DFT results

1. orthorhombic TiCuZnCd (space group #47), constrained to the TiCuZnAl lattice: HSE06 (remark: doubtful: it relaxed to a cell whose proportions differ from the given one's by over 8%; without LO-TO splitting) maximum zone-center phonon frequency (no LO-TO splitting) 293 cm-1
2. monoclinic ordered Sn0.5Si0.125Ge0.375 (space group #8), ε_[001] = -0.5%, uniaxial: r2SCAN (remark: without LO-TO splitting) maximum zone-center phonon frequency (no LO-TO splitting) 357 cm-1
3. tetragonal In2GaP3 (space group #119), biaxial ε_∥ = -2.25%, (001) plane: PBEsol (remark: without LO-TO splitting) maximum zone-center phonon frequency (no LO-TO splitting) 354 cm-1
4. trigonal SrLa (space group #164): PET-OMAD-S (machine-learned potential) (remark: without LO-TO splitting) maximum zone-center phonon frequency (no LO-TO splitting) 100 cm-1
5. YAu5 (space group F-43m): PBEsol (remark: without LO-TO splitting) maximum zone-center phonon frequency (no LO-TO splitting) 238 cm-1
6. pyrochlore Lu2V2O7, pressurized to 9 GPa: r2SCAN (remark: without LO-TO splitting) maximum zone-center phonon frequency (no LO-TO splitting) 766 cm-1
7. rhombohedral MoRu4Co (space group #146), biaxial ε_∥ = -0.8%, (0001) plane: PET-OMat-S (machine-learned potential) (remark: without LO-TO splitting) maximum zone-center phonon frequency (no LO-TO splitting) 238 cm-1
8. CdSe (space group R3m): PBEsol (remark: without LO-TO splitting) maximum zone-center phonon frequency (no LO-TO splitting) 196 cm-1
9. orthorhombic Tl3NbO4 (space group #44), pressurized to 6 GPa: PBEsol (remark: without LO-TO splitting) maximum zone-center phonon frequency (no LO-TO splitting) 846 cm-1
10. tetragonal Li2RaSiS4 (space group #121): PET-MAD-S 1.6 (machine-learned potential) (remark: without LO-TO splitting) maximum zone-center phonon frequency (no LO-TO splitting) 496 cm-1
11. CdI2-type palladium ditelluride, -2.25% [0001] uniaxial strain, lateral dimensions fixed: PBEsol (remark: without LO-TO splitting) maximum zone-center phonon frequency (no LO-TO splitting) 188 cm-1
12. rhombohedral ordered In1.5Ga0.5Te3 (space group #146): r2SCAN (remark: without LO-TO splitting) maximum zone-center phonon frequency (no LO-TO splitting) 154 cm-1
13. rhombohedral SrNi2Cd (space group #166): LDA (remark: without LO-TO splitting) maximum zone-center phonon frequency (no LO-TO splitting) 254 cm-1
14. hexagonal KCdP (space group #187): PBEsol (remark: without LO-TO splitting) maximum zone-center phonon frequency (no LO-TO splitting) 281 cm-1
15. monoclinic AgInTe2O8 (space group #12), biaxial ε_∥ = +3%, (001) plane: r2SCAN (remark: doubtful: it relaxed to a cell whose proportions differ from the given one's by over 8%; without LO-TO splitting) maximum zone-center phonon frequency (no LO-TO splitting) 831 cm-1
16. trigonal As3GaN4 (space group #156): PBEsol (remark: without LO-TO splitting) maximum zone-center phonon frequency (no LO-TO splitting) 574 cm-1